First-principles data

the 8-formula-unit CaTiO3 perovskite supercell with 4 La substituted for Ca and 4 Sc for Ti (one quasi-random cell, stress-free, space group P1, pseudocubic axes a ≤ b ≤ c, single domain at 0 K and fixed strain) was studied in LDA (remark: the same calculation in r2SCAN+rVV10 missed its lab check; the perovskite cell's tilts and polarity may come from its cation order; functionals disagree over twofold along one direction; the cell is polar, so this may be a frozen ferroelectric's response; r2SCAN+rVV10 overestimates undoped CaTiO3's permittivity), where its lowest principal static permittivity equals 50.5, its middle principal static permittivity equals 119 and its highest principal static permittivity equals 160.
An F atom (in C5HF6O2; bonded to C; F-C 1.32 Å; one of 2 alike) of reacted hexafluoroacetylacetone (enol) (split into C5HF6O2 (on Hf) and H (on O)) on fluorinated monoclinic HfO2(001), with 7.6 bridging F per nm² (coverage 0.95 per nm²) was studied in r2SCAN+rVV10 (remark: one of several forms of this termination; the surface is metastable, as it has a lower form; other products may be lower), where its height above the adsorbate-free surface's top heavy atom equals 2.2 Å.
Within r2SCAN + transition-state theory with a kT/h prefactor, a Si dangling bond (backed by two Si and one Ge, a model of the Pb1 centre) near the interface of SiO2 on fully strained Si0.75Ge0.25(001) (a∥ = a_Si) (1.0 Å into the Si0.75Ge0.25 from interface 1, total charge 0, reaction: Si• + NH3 → Si-NH2 + H) (remark: one path at one site in one model; the bonds that change differ from those named; the released atom ends up bonded, not free; not checked against measurements) is found to have a log10 of the zero-point-corrected forward rate per second (at 125 °C) of -6.0 and a log10 of the zero-point-corrected forward rate per second (at 400 °C) of 2.0.
Within HSE06, C on Si's site next to Ge on Si's site in α-quartz SiO2 (P3221) (net spin 1 μB at charge -1 and 0 μB at charge -2) (remark: one charge is never the lowest (negative U); the same atoms are lower as another defect) is found to have a transition level above valence band (-1/-2) of 6.32 eV and a transition level below conduction band (-1/-2) of 1.50 eV.
A Zn atom (in C2H5Zn; bonded to C, and to Si of the surface) of the adsorbed product of the step Si-H* + ZnEt2 → Si-ZnEt* + C2H6 on H/Si0.5Ge0.5(100)-(2×1) with two H per dimer, one on each atom (coverage 0.82 per nm²) was studied in r2SCAN ΔSCF on r2SCAN+rVV10 geometries (remark: its lab check passed, but had no case like this; one random arrangement of the alloy; its calibration, in a metal, may not carry over; the product may have lower forms), where its core-level Zn 2p3/2 binding energy (from the vacuum level of the adsorbate-free surface, calibrated to one measured line) equals 1027.08 eV.
AlH(CH3)2* ⟶ AlH(CH3)* + CH3* on Al/Rh-terminated RhAl(110) with a prior CH3 areal density of 7.9 per nm² (1.01 nm² cell) was studied in RPBE//rev-vdW-DF2 (remark: this method puts whole depositions too far uphill; the surface itself rearranges; the layer rearranges into a higher form than its reference, and a lower one may exist), where its reaction energy (each species adsorbed separately) equals 1.46 eV.
K on Zr's site in amorphous ZrB2 (mean over sites) was studied in r2SCAN (remark: not checked against measurements; a learned potential made the glass; only 2 sites gave a value; sites were chosen for an easy hop of the host's atom), where its barrier to hop into a neighbouring Zr vacancy equals 0.35 eV and its activation energy of the vacancy hop relative to Zr's own (barrier difference less binding) equals -1.73 eV.
Within rev-vdW-DF2, the band of the bend of CH bonded to two C and Ru (mixed with the C-C stretch of CH bonded to two C and Ru; wag of CH2 bonded to two C; the highest in wavenumber of 5 such; one mode per cell) at the reacting site after the step Si-H* + Ru(EtCp)(dmpd) → Si-Ru(EtCp)* + Hdmpd (dmpd = 2,4-dimethylpentadienyl) on dimerized Si(100) slab (2×1 reconstruction, one terminal H per dimer atom) (1.2 nm² cell) (remark: the product may have lower forms) is found to have a harmonic wavenumber of 1294 cm-1.
Within RPBE+D4, Ni impurity at the coincidence-matched Cu(111)/bilayer-graphene heterointerface (one solute atom per 0.66 nm², matched at 12:13 surface cells, rotated by 16.1°, graphene strained by -1.5% and -1.5%) (remark: the same calculation in r2SCAN missed its lab check; an idealized interface, with no sites tried inside the graphene) is found to have a Rice-Wang change in the work of separation per solute atom (negative if embrittling) (solute on the graphene fracture surface) of 4.05 eV.
The reaction Si-O + HBr → Si-Br + H-O of one molecule with one Si-O bond in amorphous SiOCN with 11 at.% H (Si40O40N18C10H14 model) (at one 1.63 Å bond picked for a low transition state, with the attacked Si bonded to 4 O, and the leaving O to 2 Si at an angle of 144° to the bond, at the transition state) was studied in r2SCAN+rVV10 (remark: the glass is a bond-switching model), where its distance from the attacked Si to the leaving O equals 1.80 Å, its distance from the attacked Si to the molecule's Br equals 2.81 Å, its distance from the molecule's Br to the transferred H equals 2.04 Å and its distance from the leaving O to the transferred H equals 1.04 Å.
Within PBEsol ΔSCF on HSE06 geometries, an Al atom (bonded to 4 O at 1.73 to 1.84 Å and 1 F at 2.10 Å; bonded to the added F; 2.8 Å into the amorphous Al2SiO5 from the interface at the Ga face (0001) of GaN) at a Ga dangling bond (backed by three N) with added F (charge 0; 0.2 Å into the GaN from the interface at the Ga face (0001) of GaN) in a stack of Al2SiO5/GaN(0001) stack (remark: atoms' shifts narrowly missed their lab check; one small model of the interface; the frozen core made Al's shifts 12% off in test molecules) is found to have a core-level Al 2p binding-energy shift (relative to the mean line inside the amorphous Al2SiO5 without the defect) of -1.05 eV, an initial-state part of the Al 2p shift (relative to the mean line inside the amorphous Al2SiO5 without the defect) of -1.09 eV and a final-state (screening) part of the Al 2p shift (relative to the mean line inside the amorphous Al2SiO5 without the defect) of 0.04 eV.
hydrogen interstitial defect in amorphous In-Hf-Zn oxide of metal composition In:Hf:Zn = 3:1:2 (145-atom sample no. 1) was studied in HSE06 (relaxed in HSE06) (remark: a learned potential made the glass; not checked against measurements; the RPA puts such levels lower in energy), where its transition level below conduction band (+1/-1, between each charge's most stable site, counting only the hydride at -1) equals -0.42 eV and its transition level below conduction band (+1/-1, between each charge's most stable site) equals -0.03 eV.
Within PBEsol, an α-In2Se3-type monolayer of Ga2S2Se (S-Ga-Se-Ga-S from the bottom) (relaxed from a polar start, fourfold metal below and sixfold above) (remark: not checked against measurements) is found to have a lattice constant of 3.635 Å, a thickness between its outer atomic planes of 6.11 Å, a height of the middle anion above the metals' mean of 0.352 Å, an out-of-plane 2D polarization (positive upward) of -11.68 pC/m and an electrostatic potential step (vacuum above minus below) of -1.319 V.
Within PBEsol on rescaled r2SCAN geometries, cleavage through a sheet of Rh on Ru sites in the (0001) plane of Ru (P63/mmc) (3.95 Rh per nm² or 1 per 4 primitive cells of the plane, neutral cell, cut between atomic planes 2.13 Å apart) (remark: not checked against measurements) is found to have a relaxed work of separation (both faces together) of 5.90 J/m².
Within HSE06 on r2SCAN geometries, a Zn atom (bonded to 4 O; 2.57 Å from the defect) at interstitial H (charge -1; as a hydroxyl; nearest metals Ga at 2.4 Å, Zn at 2.6 Å, Zn at 2.7 Å, Zn at 3.1 Å and Ga at 3.2 Å) in amorphous Ga-Zn oxide (Ga:Zn = 2:1) (remark: such values missed their lab check; a learned potential made the glass; metals trap two of the electrons) is found to have a quadrupole coupling C_Q of ⁶⁷Zn of 19.2 MHz.
the reaction Ti(CH3)Cl3* → TiCl3* + CH3* on Si-terminated C54-TiSi2(111) precovered with 5.9 I per nm² (1.36 nm² cell) was studied in RPBE//rev-vdW-DF2 (remark: an adsorbed state may be short-lived; the layer has a lower arrangement that the search missed; only an estimate, as no saddle converged; the reactant is unbound in this method, so this means little), where its activation barrier from the adsorbed reactant equals 0.77 eV.
Sn-substituted Pca2₁ ZrO2, 6.25% of cation sites (clamped to the polar phase's (001) plane at -2% biaxial strain, in its own lowest orientation, one quasi-random Zr30Sn2O64 cell) was studied in r2SCAN (remark: not checked against measurements), where its energy relative to the polar Pca21 film equals -17.7 meV per formula unit.
S on C's site next to interstitial H in C (Fd-3m) (in its lowest form at each charge) was studied in DD-r2SCAN, where its lowest principal value of the elastic dipole (positive if it expands the crystal) (charge +1, Fermi level at the valence band top) equals 19.7 eV, its middle principal value of the elastic dipole (positive if it expands the crystal) (charge +1, Fermi level at the valence band top) equals 33.8 eV and its highest principal value of the elastic dipole (positive if it expands the crystal) (charge +1, Fermi level at the valence band top) equals 33.8 eV.
Within r2SCAN+rVV10, an antiparallel bilayer of CdI2-type ZnBr2 in AbC AcB stacking (sites lettered from the bottom, anions in capitals) (remark: rough, as the fitted sliding curve is poor) is found to have an interlayer shear mode of rigid layers of 13.4 cm-1.
Within r2SCAN with semicore states, a Zn atom (bonded to 4 O at 1.90 to 2.02 Å) in amorphous oxide of In and Zn in the atomic ratio 1:2 (defect-free, quenched sample 3) (remark: such values missed their lab check; a learned potential made the glass) is found to have a quadrupole coupling C_Q of ⁶⁷Zn of -10.7 MHz.
The recoil ejection of F from the surface of (100) surface of aluminum, initially bare, with 0.8 fluorine atoms added per square nanometer (kick along the outward normal to the F atom, which has 2 F-Al bonds to the surface and is outermost, 1.27 nm² cell at 0 K) was studied in r2SCAN (remark: this method missed its lab check on differences between elements' cohesive energies), where its frozen-atom removal energy (to take neutral F far away with every atom frozen) equals 5.24 eV.
Si-substituted AlSb (F-43m, Sb-site dopant fraction 6.25%, dopant concentration 1.1×10²¹ cm⁻³) (periodic array of neutral dopants, at the undoped r2SCAN+rVV10 lattice, no spin-orbit coupling) was studied in TASK on r2SCAN geometries (remark: not checked against measurements), where its Fermi level below the valence band edge equals 0.276 eV and its Fermi level below the conduction band edge equals 2.298 eV.
Ru-site Al at the commensurate RuAl(110)/3C-SiC(111) heterointerface, Si-terminated on the SiC side (one antisite atom per 1.64 nm², matched at 13:20 surface cells, rotated by 16.1°, SiC strained by 0.8% and -1.3%) was studied in r2SCAN (remark: not checked against measurements; an idealized interface, with no sites tried inside the SiC; the host has moments that may be an artifact), where its segregation energy from a substitutional site in bulk RuAl (negative if bound) (most stable site) equals -0.29 eV.
the aqueous cleavage of the Ge-Si bond of GeH2-Si on an edge of a ten-atom cage cut from silicon and capped with H, as on a (100) face, with Si elsewhere (a cluster model of SiGe) by F⁻ (3 further explicit waters, etchant at 1 mol/L, direct path with no adduct) was studied in LC-ωPBE-D3(BJ)/SMD//B3LYP-D4 (remark: this method missed its lab check), where its Gibbs energy of the reactant complex relative to the separated reactants (25 °C) equals 31.9 kJ/mol, its Gibbs energy of the first transition state relative to the separated reactants (Ge-F forms, Ge-O forms and Ge-Si breaks, 25 °C) equals 176.9 kJ/mol, its Gibbs energy of the intermediate relative to the separated reactants (with the bond broken and a new group on the center, 25 °C) equals 174.6 kJ/mol, its Gibbs energy of the second transition state relative to the separated reactants (Ge-F breaks and H transfer, 25 °C) equals 174.5 kJ/mol and its Gibbs energy of the product complex relative to the separated reactants (25 °C) equals 83.8 kJ/mol.